Simulation summary

crystal & symmetry & functional & remark & result & lab value \\
\hline
amorphous SiO2/largely crystalline HfO2 with an oxide layer of Al, at 10.9×10¹⁴ cations/cm² & - & r2SCAN with HSE06's opening & a learned potential made the glass; this method failed its lab check & calculated slab bandgap 4.836 eV & - \\
CrNi on amorphous HfO2 & - & r²SCAN & a learned potential made the glass & electrode work function (WF) after interface cleavage 4.323 eV; rigid work of separation 2.416 J/m^2 & - \\
PtSn2 on an O-terminated diamond(110) substrate & - & r2SCAN with HSE06 band edges & this method failed its lab check & electron barrier height 4.03 eV; hole barrier height 1.27 eV & - \\
orthorhombic LaLuO3(100) deposited on hexagonal WC(10-10) & - & r2SCAN+rVV10 & this method missed its lab check & out-of-plane optical permittivity ε∞,⊥ of the film 4.44 & - \\
cubic GaAs & F-43m, No. 216 & r²SCAN & a coarse k-mesh leaves it low & electronic dielectric constant 10.8 & electronic permittivity = 10.9 (used at 9-11 um) \\
cubic InP(110) covered by rhombohedral LaSb5O12(10-14) & - & r2SCAN+rVV10 with HSE06 band edges & - & VBO (LaSb5O12 relative to InP) -2.47 eV; CBO (LaSb5O12 relative to InP) 0.85 eV & - \\
largely disordered HfPt electrode on HfSiO4, with 2 interfacial O atoms per nm² & - & r2SCAN with HSE06 band edges & a learned potential made the glass; doubtful & hole barrier height 4.589 eV & - \\
Pm-3m NbIr3(100) on I4/mmm Ba2SnO4(001) & - & r2SCAN+rVV10 & - & shortest interatomic distance across the interface 1.99 angstrom; interfacial dipole 4.28 eV & - \\